Calculations on H₂O adsorbed on the Ru(0001) surface with 2.5 preadsorbed acetylacetonate ligands per nm² (1.59 nm² cell, acac: acetylacetonate) with rev-vdW-DF2 yield a q_Bader(ads) of 0.10 e, a work function shift upon adsorption of -0.05 eV and a highest harmonic vibrational frequency of the adsorbate of 3344 cm-1.